Simulation summary

## ordered GaSb0.5P0.5 (space group P-4m2)
SCAN results
remark: doubtful: it includes the strain energy of another functional's geometry
energy of mixing from GaP and GaSb in the F-43m structure: 80.66 meV/atom